Within HSE06, trigonal SnGe₂O₆ (#162) is found to have a magnetic moment of 0.00 μB/atom.
Within r2SCAN, orthorhombic lutetium tungstate is found to have a magnetic moment of 0.00 μB/atom.
Within r2SCAN+rVV10, tetragonal ThZn₄ (#139) is found to have a magnetic moment of 0.00 μB/atom.
Within PBEsol, cubic RhPdSi (#216) is found to have a magnetic moment of 0.00 μB/atom.
Within r2SCAN, cubic Ti₃Ru₄Sb (#229) is found to have a magnetic moment of 0.00 μB/atom.
Within r2SCAN, CrB-type HfAl (Cmcm) is found to have a magnetic moment of 0.00 μB/atom.
Within r2SCAN, orthorhombic NaLaZr₂O₆ (#26) is found to have a magnetic moment of 0.00 μB/atom.
Within r2SCAN+rVV10, rhombohedral Hf₂Ru₃As₂ (#160) is found to have a magnetic moment of 0.00 μB/atom.
Within r2SCAN, cubic Li₃WAl₄ (#229) is found to have a magnetic moment of 0.00 μB/atom.
orthorhombic bismuthyl nitrate (#39) was studied in vdW-DF-cx, where its magnetic moment equals 0.00 μB/atom.
MgBe2P2 (P-3m1) was studied in HSE06, where its magnetic moment equals 0.00 μB/atom.
Within r2SCAN, V3MoP4 (P-6m2) is found to have a magnetic moment of 0.00 μB/atom.
Within r2SCAN, orthorhombic NaCuTiS₃ (#62) is found to have a magnetic moment of 0.00 μB/atom.
BiCl3 (P63/mmc) was studied in r2SCAN+rVV10, where its magnetic moment equals 0.00 μB/atom.
Within r2SCAN+rVV10, GeAsSe (Amm2) is found to have a magnetic moment of 0.00 μB/atom.
Within optB86b-vdW, tetragonal Rb₂InBrCl₂ (#139) is found to have a magnetic moment of 0.00 μB/atom.
Within r2SCAN+rVV10, BaIn2O4 (Fd-3m) is found to have a magnetic moment of 0.00 μB/atom.
Within r2SCAN, PbZr(BO3)2 (R-3) is found to have a magnetic moment of 0.00 μB/atom.
cubic Zr₃Sn (#221) was studied in PBEsol, where its magnetic moment equals 0.00 μB/atom.
Within r2SCAN, DyMgCu (P-62m) (remark: 4f moments left out) is found to have a magnetic moment of 0.00 μB/atom.
Within r2SCAN, tetragonal Tl₄BaV₂O₈ (#88) is found to have a magnetic moment of 0.00 μB/atom.
Within r2SCAN, β-strontium disilicide is found to have a magnetic moment of 0.00 μB/atom.
Within r2SCAN, tetragonal palladium sulfide (#131) is found to have a magnetic moment of 0.00 μB/atom.
monoclinic LuBeAlC₂ (#10) was studied in r2SCAN+rVV10, where its magnetic moment equals 0.00 μB/atom.